Simulation summary

Formula & Case & Theory & Remark & Result \\
\hline
orthorhombic Hf$_{0.5}$Zr$_{0.5}$O$_{2}$ capacitor with W(001) electrodes and 6.0 excess oxygen atoms per nm² & W atom (bonded to 1 O at 1.95 Å, 1 N at 2.08 Å and 6 W at 2.72 to 3.32 Å; bonded to the added N; in the electrode's outer plane that the polarization points away from) at N on O's site (1.3 Å outside the electrode's outer plane that the polarization points away from) in a stack & r²SCAN ΔSCF & atoms' shifts narrowly missed their lab check; one small model of the interface; the stack has a lower, rebuilt form & W 4f7/2 XPS peak position in binding energy (E$_{F}$ = 0, calibrated to one measured peak) 31.35 eV; W 4f XPS chemical shift from the mean line of the electrode interior in the defect-free stack 0.37 eV \\
bare W(110) surface & surface W atom (bonded to 10 W, and to C of the adsorbate; level with the adsorbate-free surface's top heavy atom) beside reacted COS (split into CO (on W) and S (on W)), coverage 0.88 per nm² & r²SCAN ΔSCF on r²SCAN+rVV10 geometries & its lab check passed, but had no case like this; other products may be lower & BE(W 4f7/2) relative to the Fermi edge with single-line experimental calibration 31.20 eV; W 4f7/2 CLS relative to the substrate component -0.20 eV; W 4f7/2 initial-state shift vs. the substrate line -0.13 eV; relaxation contribution to the W 4f7/2 chemical shift with respect to the substrate peak -0.07 eV \\
amorphous Al2O3 between W(110) electrodes with 6.2 more O per nm² & W atom (bonded to 1 O at 2.06 Å and 10 W at 2.69 to 3.25 Å; bonded to the added O; 4.4 Å into the electrode from the electrode's other outer plane) at interstitial O (3.3 Å into the electrode from the electrode's outer plane) in a stack & LAK ΔSCF on r²SCAN geometries & atoms' shifts narrowly missed their lab check; one small model of the interface; the stack has a lower, rebuilt form & W 4f7/2 XPS peak position in binding energy (E$_{F}$ = 0, calibrated to one measured peak) 31.40 eV; W 4f XPS chemical shift from the mean line of the electrode interior in the defect-free stack 0.21 eV \\
bare Rh(111) surface & W atom (bonded to 5 Cl, and to 3 Rh of the surface) of intact adsorbed WCl5, coverage 1.01 per nm² & r²SCAN ΔSCF on r²SCAN+rVV10 geometries & its lab check passed, but had no case like this; includes a rearrangement of the slab; may be in another magnetic state; its calibration, in a metal, may not carry over; at best metastable, as a reacted form is lower; less sure for a transition metal in a compound & BE(W 4f7/2) relative to the Fermi edge with single-line experimental calibration 32.21 eV \\
bare, unpassivated (10-10) GaN & W atom (bonded to 6 F, and to N of the surface) of intact adsorbed WF6, coverage 1.01 per nm² & PBEsol ΔSCF on r²SCAN+rVV10 geometries & its lab check passed, but had no case like this; partly dissociated, with a bond stretched by over 18%; its calibration, in a metal, may not carry over; less sure, as electrons probably drifted into a level that the hole pulls down; functionals disagree widely; less sure for a transition metal in a compound & W 4f7/2 core-level binding energy (CLBE, from the surface's pre-adsorption vacuum level, aligned to one measured peak) 40.89 eV \\
monoclinic-phase HfO$_{2}$(010) capacitor with W(110) electrodes and 5.6 excess O atoms per nm² & W atom (bonded to 1 H at 1.84 Å and 10 W at 2.65 to 3.18 Å; bonded to the added H; 2.1 Å into the electrode from the electrode's outer plane) at interstitial H (3.3 Å into the electrode from the electrode's outer plane) in a stack & PBEsol ΔSCF on r²SCAN geometries & atoms' shifts narrowly missed their lab check; one small model of the interface & W 4f7/2 XPS peak position in binding energy (E$_{F}$ = 0, calibrated to one measured peak) 31.30 eV; W 4f XPS chemical shift from the mean line of the electrode interior in the defect-free stack 0.16 eV; W 4f initial-state shift with respect to the average binding energy in the electrode interior of the defect-free stack 0.18 eV; total minus initial-state W 4f core-level shift, both measured from the mean line inside the electrode in the defect-free model -0.02 eV \\
amorphous SiO2 between W(110) electrodes with 1.8 more O per nm² & W atom (bonded to 1 O at 2.05 Å and 10 W at 2.70 to 3.21 Å; bonded to the added O; 4.4 Å into the electrode from the electrode's other outer plane) at interstitial O (3.6 Å into the electrode from the electrode's outer plane) in a stack & r²SCAN ΔSCF & atoms' shifts narrowly missed their lab check; one small model of the interface; the stack has a lower, rebuilt form & W 4f7/2 XPS peak position in binding energy (E$_{F}$ = 0, calibrated to one measured peak) 31.34 eV; W 4f XPS chemical shift from the mean line of the electrode interior in the defect-free stack 0.23 eV \\
bare Mo(110) surface & W atom (bonded to 4 N, and to Mo of the surface) of intact adsorbed W(NtBu)2(NMe2)2, coverage 0.65 per nm² & PBEsol ΔSCF on r²SCAN+rVV10 geometries & its lab check passed, but had no case like this; partly dissociated, with a bond stretched by over 18%; its calibration, in a metal, may not carry over; at best metastable, as a reacted form is lower; less sure for a transition metal in a compound & BE(W 4f7/2) relative to the Fermi edge with single-line experimental calibration 31.84 eV \\